## Al<sub>2</sub>BN<sub>3</sub> (P6<sub>3</sub>mc)
DFT-PBEsol results
conduction-band effective mass: 0.50 m0

## Ga<sub>4</sub>Te<sub>2</sub>SeS (P3m1)
r2SCAN+D3(BJ) results
conduction-band effective mass: 0.13 m0

## Mg2Zn2S3Se (P3m1), +2.4% biaxial strain in the (10-10) plane, other dimensions held
DFT-PBEsol results
conduction-band effective mass: 0.18 m0

## low-cristobalite gallium orthophosphate, +1.6% [010] uniaxial strain
DFT-PBEsol results
conduction-band effective mass: 0.54 m0

## Cd3ZnSe4 (Cm), +2% biaxial strain in the (010) plane
DFT-PBEsol results
conduction-band effective mass: 0.06 m0

## rhombohedral AlLaO3 (R-3c)
SCAN results
conduction-band effective mass: 0.77 m0

## ordered MoS0.25Se0.25Te1.5 (Pm, monoclinic), +1.5% uniaxial strain parallel to [010]
rev-vdW-DF2 results
conduction-band effective mass: 0.59 m0

## CdHg2Zn2S5 (Imm2), +0.75% biaxial strain in the (010) plane
DFT-r2SCAN results
conduction-band effective mass: 0.12 m0

## Sc<sub>3</sub>InZn<sub>2</sub>O<sub>8</sub> (R-3m)
SCAN results
conduction-band effective mass: 0.36 m0

## PtSnS<sub>4</sub> (P3m1), -0.8% biaxial strain parallel to (0001)
DFT (LDA) results
conduction-band effective mass: 0.52 m0

## ordered Hf<sub>0.5</sub>Zr<sub>0.5</sub>O<sub>2</sub> (I4<sub>1</sub>/a)
optB88-vdW results
conduction-band effective mass: 0.85 m0

## SnCaO<sub>2</sub> (P4mm)
optB88-vdW results
conduction-band effective mass: 0.41 m0

## Zr<sub>2</sub>HfPb<sub>3</sub>O<sub>9</sub> (P3m1)
DFT-PBEsol results
conduction-band effective mass: 0.35 m0

## ScInAlN3 (C2/c)
DFT-PBE results
conduction-band effective mass: 0.23 m0

## KLiH2Te2 (Pm), +1.6% uniaxial strain along [001], other dimensions held
DFT-PBE results
conduction-band effective mass: 0.52 m0

## GeSi<sub>2</sub>N<sub>4</sub> (R3m)
DFT (LDA) results
conduction-band effective mass: 0.37 m0